{"compound": "As1 S16 Se16 Si15", "space_group": "P1, #1", "method": "vdW-DF3-opt2", "net magnetization [μ_B/atom]": 0.0}
{"compound": "As2 Cd4 Cs5 I3 Te2", "space_group": "Pmmm, #47", "method": "r2SCAN+rVV10", "formation energy [eV/atom]": -1.1}
{"compound": "Hf2 Se4 Tl1", "space_group": "Cmcm, #63", "method": "r2SCAN+rVV10", "net magnetization [μ_B/atom]": 0.0}
{"compound": "aluminum phosphide (AlP)", "space_group": "Pm3̄n, #223", "method": "HSE06", "calculated bandgap [eV]": 2.2, "expt.": "AlP (F-43m): band gap 2.45 eV (300 K, indirect)"}
{"compound": "Be1 Te4 Zn3", "space_group": "Pmn2₁, #31", "method": "r2SCAN+rVV10", "formation energy [eV/atom]": -0.5}
{"compound": "K1 P1 Pt1", "space_group": "Pnma, #62", "method": "PBEsol", "calculated density [g cm⁻³]": 6.65, "E_hull (compound itself excluded from the hull) [meV per atom]": 134}
{"compound": "Ba1 Cl2 In2 O6 Sr3", "space_group": "Cmm2, #35", "method": "r2SCAN+rVV10", "average volume per atom [A^3/atom]": 18}
{"compound": "Al2 Co1 Si1 Ti2", "space_group": "Cmcm, #63", "method": "r2SCAN", "net magnetization [μ_B/atom]": 0.4}